Simulation summary

rhombohedral indium gallium oxide (InGaO$_3$) in R$\bar{3}$
functional: r2SCAN
enthalpy of formation: -1.93 eV/atom

cubic Zr$_3$Au$_4$Sn$_4$ intermetallic in P$\bar{4}$3m
functional: r2SCAN
enthalpy of formation: -0.49 eV/atom

rhombohedral scandium chromite (ScCrO$_3$) in R3c
functional: HSE06
enthalpy of formation: -3.01 eV/atom

tetragonal scandium zirconium vanadium nitride (ScZr$_2$VN$_4$) in I4/mmm
functional: r2SCAN
enthalpy of formation: -1.84 eV/atom

NiPtAl2 in Fm-3m
functional: r2SCAN
enthalpy of formation: -0.85 eV/atom

tetragonal thallium silver zinc sulfide (TlAgZn$_{14}$S$_{16}$) in P$\bar{4}$m2
functional: r2SCANh
enthalpy of formation: -0.91 eV/atom

tetragonal Cu$_9$Hg$_4$Be$_3$Ge$_4$Te$_{20}$ in I$\bar{4}$
functional: r2SCAN
enthalpy of formation: -0.17 eV/atom

Ta16Ni3Si4 in P422
functional: r2SCAN
enthalpy of formation: -0.33 eV/atom

triclinic Sr$_7$CuTa$_4$V$_4$O$_{24}$ in P1
functional: r2SCAN+U
enthalpy of formation: -3.08 eV/atom

rhombohedral potassium gold oxide (K$_8$AuO$_3$) in R$\bar{3}$m
functional: r2SCAN+rVV10
enthalpy of formation: -0.83 eV/atom

hexagonal niobium indium carbide (Nb$_3$InC$_2$) in P6$_3$/mmc
functional: r2SCAN
enthalpy of formation: -0.59 eV/atom

rock-salt calcium sulphide in Fm$\bar{3}$m
functional: r2SCAN
enthalpy of formation: -2.46 eV/atom
observed: formation enthalpy = -482 kJ/mol (cubic)